Formula & Symmetry & Case & observed & Functional & Computed band-gap energy [eV] \\
\hline
(001)-oriented rock-salt PbTe surface & Fm$\bar{3}$m & 16.1 Å film & bulk PbTe (Fm-3m): band gap 0.31 eV (direct) & DFT (LDA) & 0.79 \\